DFT results

clean amorphous HfO2 surface, C atom (in C5H7O2; bonded to O and 2 C; one of 2 alike) of reacted acetylacetone (enol) (split into C5H7O2 (on Hf) and H (on O)), adsorbed at a surface density of 0.84 × 10¹⁴ per cm²; r2SCAN+rVV10 (remark: one small patch, and a learned potential made the glass; other products may be lower); bond length C-O: 1.29 Å; shortest bond length C-C: 1.40 Å; longest bond length C-C: 1.50 Å; height above the adsorbate-free surface's top heavy atom: 1.1 Å
ordered Hf0.5Zr0.5O2 (Pc), Sc substitutional on Hf paired with a C substitutional on O, C1-symmetry defect of charge -1 at a 3-fold coordinated oxygen site, polar orthorhombic structure with alternating (001) layers of hafnium and zirconium; PBEsol at r2SCAN's lattice; bond length C-O (at the defect): 1.492 Å
bare AlN(10-10), C atom (in C6O5W; bonded to O and W, and to N of the surface) of reacted W(CO)6 (split into C6O5W (on Al and N) and O (on Al)), coverage 1.08 per nm²; r2SCAN+rVV10 (remark: other products may be lower); bond length C-O: 1.28 Å; bond length C-W: 2.23 Å; bond length C-N (to the surface): 1.40 Å; height above the adsorbate-free surface's top heavy atom: 1.3 Å